Calculated properties

La4Mn3FeSi4 (I-42m) by PBEsol → E_form -0.53 eV atom⁻¹
B2 NiAl (Pm-3m) by PBEsol → E_form -0.68 eV atom⁻¹ [observed: formation enthalpy = -118.4 kJ/mol, or -0.6136 eV/atom]
In2Al3As5 (C2) by PBE+D3(BJ) (remark: doubtful: it includes the strain energy of another functional's geometry) → E_form -0.32 eV atom⁻¹
WTe2 (Pmn2_1), isolated sheet, 1 layer thick by MACE-MPA-0 (machine-learned potential) (remark: doubtful: it includes the strain energy of another functional's geometry) → E_form -0.13 eV atom⁻¹
ordered PtSi0.5Ge0.5 (Pmc2_1) by PET-OMAD-S (machine-learned potential) → E_form -0.61 eV atom⁻¹
Hf2TiZrO8 (P-42m) by MS2 → E_form -3.55 eV atom⁻¹
MgLiBi (F-43m) by BLYP (remark: doubtful: it includes the strain energy of another functional's geometry) → E_form -0.28 eV atom⁻¹
HfPt2Se6 (C2/m), sheet, 1 layer by MACE-MPA-0+D3(BJ) (machine-learned potential) → E_form -0.54 eV atom⁻¹
Zr2SSe2Te (Pm), isolated sheet, 1 layer thick by PBE+D3(BJ) → E_form -1.19 eV atom⁻¹
ScCu2InO4 (P-3m1) by r²SCAN (remark: doubtful: it includes the strain energy of another functional's geometry) → E_form -1.98 eV atom⁻¹
PtNiGe2 (P2_1/c) by r²SCAN (remark: doubtful: it includes the strain energy of another functional's geometry) → E_form -0.36 eV atom⁻¹
GeSc2SeTe3 (Imm2) by PBE (remark: doubtful: it includes the strain energy of another functional's geometry) → E_form -0.87 eV atom⁻¹
ZrSiGeO6 (P2) by PBE (remark: doubtful: it includes the strain energy of another functional's geometry) → E_form -2.54 eV atom⁻¹
CaFCl (P63/mmc) by PBE → E_form -3.12 eV atom⁻¹
In5GaPSb5 (Cm) by SevenNet-l3i5 (machine-learned potential) → E_form -0.13 eV atom⁻¹
HfTaTi2O8 (C2/m) by SevenNet-0 (machine-learned potential) → E_form -3.11 eV atom⁻¹
InSbTe3 (R3m) by PBE+D3(BJ) → E_form -0.19 eV atom⁻¹
Na2Pt4Se3S3 (Cm) by PBE → E_form -0.59 eV atom⁻¹
MoGeSi (I4mm) by PBE → E_form -0.29 eV atom⁻¹
SnOS (P2_13) by MACE-MPA-0+D3(BJ) (machine-learned potential) → E_form -1.07 eV atom⁻¹
B2CTe (R3m) by rev-vdW-DF2 → E_form 0.75 eV atom⁻¹
Nb5VN3 (Cm) by PET-OMat-S (machine-learned potential) → E_form -0.88 eV atom⁻¹
Ru5Rh (C2/m) by PBEsol → E_form 0.09 eV atom⁻¹
ordered AuZn0.75Cd0.25 (R-3m) by PBEsol → E_form -0.11 eV atom⁻¹
LuInO3 (R-3) by PBEsol → E_form -2.61 eV atom⁻¹
Ti2VCN2 (P3m1) by PBEsol → E_form -1.42 eV atom⁻¹
Hg2ZnS3 (Imm2) by PBE → E_form -0.36 eV atom⁻¹
In4AlGa3N8 (Pm) by PBEsol (remark: doubtful: it includes the strain energy of another functional's geometry) → E_form -0.33 eV atom⁻¹
SrCl2 (P-62m) by MACE-MPA-0 (machine-learned potential) → E_form -2.58 eV atom⁻¹ [observed: SrCl2 (Fm-3m): formation enthalpy = -828 kJ/mol (standard enthalpy, from Born-Haber cycle data)]
chalcopyrite MgSiN2 by PET-MAD-S 1.6 (machine-learned potential) → E_form -1.36 eV atom⁻¹
3R-GaSe, isolated sheet, 1 layer thick by SevenNet-0+D3(BJ) (machine-learned potential) → E_form -0.52 eV atom⁻¹
MnFeAlGaF10 (Cm) by r2SCAN+rVV10 → E_form -3.07 eV atom⁻¹